Simulation summary

non-crystalline In–Ga–Zn oxide with [In]:[Ga]:[Zn] = 4:2:3, O atom (bonded to 2 Ga and 2 Zn; 2.70 Å from the defect) at an O vacancy (charge +2; the missing O was bonded to 1 In, 1 Ga and 2 Zn; nearest metals Zn at 2.3 Å, Zn at 2.3 Å, Ga at 2.9 Å, Ga at 3.2 Å and In at 3.7 Å) by LAK on r²SCAN geometries (remark: such values missed their lab check; a learned potential made the glass; includes a lasting rearrangement of the glass) => quadrupole coupling C_Q of ¹⁷O 3.65 MHz
non-crystalline In–Ga–Zn oxide with [In]:[Ga]:[Zn] = 2:3:1, O atom (bonded to 1 In, 1 Ga and 1 Zn; 2.59 Å from the defect) at interstitial H (charge -1; as H on metal; nearest metals Ga at 1.8 Å, In at 2.0 Å, Ga at 2.8 Å, Ga at 3.0 Å and Ga at 3.2 Å) by LAK on r²SCAN geometries (remark: such values missed their lab check; a learned potential made the glass; usually not the lowest form at this charge) => quadrupole coupling C_Q of ¹⁷O 4.39 MHz
non-crystalline In–Ga–Zn oxide with [In]:[Ga]:[Zn] = 2:1:1, O atom (bonded to 1 In, 2 Ga and 1 Zn; 3.95 Å from the defect) at interstitial H (charge -1; as H on metal; nearest metals Ga at 1.6 Å, In at 2.1 Å, Ga at 2.9 Å, Ga at 3.3 Å and Ga at 3.7 Å) by LAK on r²SCAN geometries (remark: such values missed their lab check; a learned potential made the glass; usually not the lowest form at this charge; includes a lasting rearrangement of the glass) => quadrupole coupling C_Q of ¹⁷O 2.78 MHz
amorphous InGaZnO4 of low density (5.53 g/cm³), O atom (bonded to 1 In and 1 Ga at 1.80 to 2.01 Å), defect-free, quenched sample 4 by r²SCAN (remark: such values missed their lab check; a learned potential made the glass) => quadrupole coupling C_Q of ¹⁷O 5.58 MHz, field-gradient asymmetry η 0.36
amorphous In-Zn-O with In:Zn = 1:3, O atom (bonded to 1 In and 3 Zn at 1.97 to 2.22 Å), defect-free, quenched sample 4 by r²SCAN (remark: such values missed their lab check; a learned potential made the glass) => quadrupole coupling C_Q of ¹⁷O -2.40 MHz, field-gradient asymmetry η 0.20
amorphous In-Ga-Zn oxide (In:Ga:Zn = 1:3:2), O atom (bonded to 1 In and 2 Ga; 2.82 Å from the defect) at interstitial H (charge -1; as H on metal; nearest metals Zn at 1.8 Å, In at 1.9 Å, Ga at 2.7 Å, In at 3.2 Å and Ga at 3.2 Å) by HSE06 on r²SCAN geometries (remark: such values missed their lab check; a learned potential made the glass; usually not the lowest form at this charge) => quadrupole coupling C_Q of ¹⁷O -5.47 MHz
non-crystalline In–Ga–Zn oxide with [In]:[Ga]:[Zn] = 2:1:2, O atom (bonded to 2 In and 1 Ga; 2.59 Å from the defect) at interstitial H (charge -1; as a hydroxyl; nearest metals Zn at 2.6 Å, In at 2.7 Å, In at 2.7 Å, In at 2.8 Å and Zn at 3.0 Å) by HSE06 on r²SCAN geometries (remark: such values missed their lab check; a learned potential made the glass; metals trap two of the electrons, and in HSE06 such forms are almost never as stable as charge +1; includes a lasting rearrangement of the glass) => quadrupole coupling C_Q of ¹⁷O 5.44 MHz
amorphous In-Ga-Zn oxide (In:Ga:Zn = 3:1:2), O atom (bonded to 2 In, 1 Ga and 1 Zn; to 2 In and 1 Ga without the defect; 2.58 Å from the defect) at an O vacancy holding one H (charge +1; as H on metal; the missing O was bonded to 2 In, 1 Ga and 1 Zn; nearest metals Zn at 1.8 Å, In at 2.0 Å, In at 2.1 Å, Ga at 2.8 Å and Ga at 3.5 Å) by HSE06 on r²SCAN geometries (remark: such values missed their lab check; a learned potential made the glass) => quadrupole coupling C_Q of ¹⁷O 3.10 MHz
amorphous In-Ga-O with In:Ga = 3:1, O atom (bonded to 3 In and 1 Ga at 1.91 to 2.36 Å), defect-free, quenched sample 1 by r²SCAN (remark: such values missed their lab check; a learned potential made the glass) => quadrupole coupling C_Q of ¹⁷O 3.60 MHz, field-gradient asymmetry η 0.58
amorphous Ga2O3, O atom (bonded to 3 Ga at 1.90 to 2.05 Å), defect-free, quenched sample 3 by r²SCAN with semicore states (remark: such values missed their lab check; a learned potential made the glass) => quadrupole coupling C_Q of ¹⁷O 3.48 MHz
amorphous In-Zn oxide (In:Zn = 1:1), O atom (bonded to 3 In and 1 Zn; 3.48 Å from the defect) at interstitial H (charge +1; as a hydroxyl; nearest metals Zn at 2.2 Å, Zn at 2.4 Å, Zn at 2.5 Å, In at 2.6 Å and In at 2.7 Å) by r²SCAN (remark: such values missed their lab check; a learned potential made the glass; includes a lasting rearrangement of the glass) => quadrupole coupling C_Q of ¹⁷O -2.41 MHz, field-gradient asymmetry η 0.81
amorphous In-Ga-Zn oxide (In:Ga:Zn = 2:2:1), O atom (bonded to 2 In and 1 Ga at 1.83 to 2.13 Å), defect-free, quenched sample 4 by r²SCAN (remark: such values missed their lab check; a learned potential made the glass) => quadrupole coupling C_Q of ¹⁷O 5.85 MHz, field-gradient asymmetry η 0.39
amorphous Ga-Zn-O with Ga:Zn = 5:1, O atom (bonded to 2 Ga and 2 Zn; 3.18 Å from the defect) at interstitial H (charge -1; as H on metal; nearest metals Ga at 1.7 Å, Ga at 2.0 Å, Ga at 2.5 Å, Zn at 2.9 Å and Ga at 3.1 Å) by r²SCAN (remark: such values missed their lab check; a learned potential made the glass; usually not the lowest form at this charge) => quadrupole coupling C_Q of ¹⁷O -4.50 MHz, field-gradient asymmetry η 0.24
non-crystalline In–Ga–Zn oxide with [In]:[Ga]:[Zn] = 4:1:1, O atom (of a hydroxyl; neighbours In at 2.11 Å (which has 5 O), Zn at 2.12 Å (4 O), Zn at 2.42 Å (5 O); H at 0.985 Å; 0.99 Å from the defect) at interstitial H (charge -1; as a hydroxyl; nearest metals Zn at 2.3 Å, Ga at 2.5 Å, In at 2.5 Å, Zn at 2.7 Å and Ga at 2.8 Å) by HSE06 on r²SCAN geometries (remark: such values missed their lab check; a learned potential made the glass; it may ionize in a larger cell; metals trap two of the electrons, and in HSE06 such forms are almost never as stable as charge +1) => quadrupole coupling C_Q of ¹⁷O -5.19 MHz, field-gradient asymmetry η 0.86
amorphous In-Ga-Zn oxide (In:Ga:Zn = 1:1:4), O atom (bonded to 1 In, 1 Ga and 1 Zn; 2.98 Å from the defect) at an O vacancy holding one H (charge -1; as H on metal; the missing O was bonded to 1 Ga and 2 Zn; nearest metals Ga at 1.9 Å, Zn at 2.0 Å, Zn at 2.5 Å, Zn at 3.5 Å and Zn at 3.6 Å) by HSE06 on r²SCAN geometries (remark: such values missed their lab check; a learned potential made the glass; metals trap two of the electrons, and in HSE06 such forms are almost never as stable as charge +1; includes a lasting rearrangement of the glass) => quadrupole coupling C_Q of ¹⁷O -4.27 MHz
amorphous In-Ga-O with In:Ga = 1:5, O atom (bonded to 2 In and 1 Ga at 1.81 to 2.14 Å), defect-free, quenched sample 2 by LAK on r²SCAN geometries (remark: such values missed their lab check; a learned potential made the glass) => quadrupole coupling C_Q of ¹⁷O 4.60 MHz
non-crystalline In–Ga–Zn oxide with [In]:[Ga]:[Zn] = 1:3:6, O atom (bonded to 3 Zn at 1.86 to 1.92 Å) (the higher in coupling of 2 such), defect-free, quenched sample 1 by r²SCAN with semicore states (remark: such values missed their lab check; a learned potential made the glass) => quadrupole coupling C_Q of ¹⁷O 4.51 MHz
amorphous Ga-Zn oxide (Ga:Zn = 1:2), O atom (bonded to 4 Zn; 3.61 Å from the defect) at interstitial H (charge -1; as a hydroxyl; nearest metals Ga at 2.3 Å, Ga at 2.5 Å, Ga at 2.6 Å, Zn at 3.1 Å and Zn at 3.1 Å) by LAK on r²SCAN geometries (remark: such values missed their lab check; a learned potential made the glass; metals trap two of the electrons, and in HSE06 such forms are almost never as stable as charge +1) => quadrupole coupling C_Q of ¹⁷O 4.77 MHz
amorphous Ga-Zn oxide (Ga:Zn = 1:1), O atom (bonded to 1 Ga and 2 Zn; 2.70 Å from the defect) at an O vacancy (charge 0; the missing O was bonded to 1 Ga and 2 Zn; nearest metals Ga at 1.4 Å, Zn at 1.6 Å, Zn at 2.2 Å, Ga at 3.1 Å and Ga at 3.5 Å) by r²SCAN (remark: such values missed their lab check; a learned potential made the glass) => quadrupole coupling C_Q of ¹⁷O 4.86 MHz, field-gradient asymmetry η 0.67
non-crystalline In–Ga–Zn oxide with [In]:[Ga]:[Zn] = 1:1:2, O atom (bonded to 4 Zn at 1.91 to 2.01 Å), defect-free, quenched sample 1 by LAK on r²SCAN geometries (remark: such values missed their lab check; a learned potential made the glass; the sign means little, as η is near 1) => quadrupole coupling C_Q of ¹⁷O -0.67 MHz
amorphous In-Ga-O with In:Ga = 1:1, O atom (bonded to 2 In and 1 Ga; 2.80 Å from the defect) at an O vacancy (charge +2; the missing O was bonded to 2 In and 1 Ga; nearest metals In at 2.2 Å, In at 2.2 Å, Ga at 2.3 Å, Ga at 3.5 Å and Ga at 3.5 Å) by LAK on r²SCAN geometries (remark: such values missed their lab check; a learned potential made the glass) => quadrupole coupling C_Q of ¹⁷O 5.47 MHz
amorphous In-Ga-O with In:Ga = 1:2, O atom (bonded to 2 In and 1 Ga at 1.86 to 2.19 Å), defect-free, quenched sample 1 by LAK on r²SCAN geometries (remark: such values missed their lab check; a learned potential made the glass) => quadrupole coupling C_Q of ¹⁷O 3.90 MHz
amorphous In-Ga-Zn oxide (In:Ga:Zn = 2:1:3), O atom (bonded to 1 In, 1 Ga and 2 Zn at 1.90 to 2.19 Å), defect-free, quenched sample 2 by r²SCAN (remark: such values missed their lab check; a learned potential made the glass) => quadrupole coupling C_Q of ¹⁷O -3.01 MHz, field-gradient asymmetry η 0.16
non-crystalline In–Ga–Zn oxide with [In]:[Ga]:[Zn] = 10:1:1, O atom (bonded to 2 In and 1 Ga; 2.52 Å from the defect) at interstitial H (charge -1; as H on metal; nearest metals In at 1.9 Å, In at 2.0 Å, Ga at 2.8 Å, Ga at 3.0 Å and In at 3.1 Å) by r²SCAN (remark: such values missed their lab check; a learned potential made the glass; usually not the lowest form at this charge) => quadrupole coupling C_Q of ¹⁷O 4.97 MHz, field-gradient asymmetry η 0.27